{"compound": "trigonal ScIn₂N₃", "space_group": "#156", "system": "+2% biaxial strain parallel to (0001), zero out-of-plane strain", "method": "HSE06 hybrid DFT", "theoretical smallest direct gap [eV]": 1.506}
{"compound": "orthorhombic lithium metathiogermanate (Li₂GeS₃)", "space_group": "#44", "method": "HSE06 hybrid DFT", "theoretical smallest direct gap [eV]": 2.379}
{"compound": "tetragonal tungsten trioxide (WO₃)", "space_group": "#113", "system": "(001) plane strained biaxially by +1.5%", "method": "r2SCAN meta-GGA", "lowest optical phonon at the zone centre (negative if imaginary) [cm⁻¹]": 25.72}
{"compound": "cubic ordered Ge₀.₈₇₅Si₀.₁₂₅", "space_group": "#215", "method": "DFT (PBEsol)", "volume [Å³ per atom]": 22.4}
{"compound": "orthorhombic Ni₅Si", "space_group": "#65", "method": "rev-vdW-DF2", "volume [Å³ per atom]": 10.6}
{"compound": "Sn2PbGeSe2Te2", "space_group": "Pm", "system": "-0.8% biaxial strain in the (001) plane", "method": "HSE06 hybrid DFT", "theoretical band gap [eV]": 0.44}
{"compound": "hexagonal LuAlCO", "space_group": "#186", "method": "r2SCAN meta-GGA", "hole mass (harmonic mean over directions) [m_e]": 0.575}
{"compound": "tetragonal W₂Mo₂SiGe₇", "space_group": "#107", "method": "HSE06 hybrid DFT", "theoretical band gap [eV]": 0.00}
{"compound": "trigonal NaLiH₆PtO₆", "space_group": "#143", "method": "r2SCAN+D3(BJ)", "electron effective mass [electron masses]": 1.30}
{"compound": "triclinic gallium (Ga)", "space_group": "#2", "method": "DFT-LDA", "density of states within about 0.4 eV of the Fermi level [states/eV per atom]": 0.357}
{"compound": "trigonal Ga₂AlP₂As", "space_group": "#164", "system": "external pressure of 3 GPa", "method": "r2SCAN meta-GGA", "lowest optical phonon at the zone centre (negative if imaginary) [cm⁻¹]": 65.02}
{"compound": "tetragonal Li₂HgPbTe₄", "space_group": "#121", "method": "DFT (PBEsol)", "elastic constant C44 [GPa]": 5.72, "highest zone-centre vibration of the computed cell [cm⁻¹]": 355.5, "Poisson's ratio (Hill average)": 0.382, "longitudinal speed of sound in a polycrystal [km/s]": 2.441, "transverse speed of sound in a polycrystal [km/s]": 1.069, "elastic Debye temperature [K]": 112.5}
{"compound": "tetragonal K₃CdH₅", "space_group": "#140", "method": "mBEEF", "volume [Å³ per atom]": 19.8}
{"compound": "trigonal AlSiS₃", "space_group": "#162", "method": "r2SCAN+D4", "hole mass (harmonic mean over directions) [m_e]": 1.355}
{"compound": "In4As2NP", "space_group": "Cm", "system": "+1% uniaxial strain along [001]", "method": "MACE-MPA-0 (machine-learned potential)", "volume [Å³ per atom]": 24.8}
{"compound": "tetragonal InAl₂P₃", "space_group": "#119", "system": "uniaxially strained by +3% along [001]", "method": "DFT (PBEsol)", "lowest optical phonon at the zone centre (negative if imaginary) [cm⁻¹]": 85.67, "mean lattice thermal conductivity at 300 K [W/(m K)]": 28.58, "lattice thermal conductivity across the c axis at 300 K [W/(m K)]": 33.12, "mean lattice thermal conductivity at 300 K with a single isotope of each element [W/(m K)]": 28.64}